Calculated properties

Mg₂CdS₂Te [P3m1]; r2SCAN; energy of formation: -1.10 eV/atom
Mg2ScWO6 [R3], R3 order with 100% unlike pairs; r2SCAN; density of states within about 0.4 eV of the Fermi level: 0.558 states/eV per atom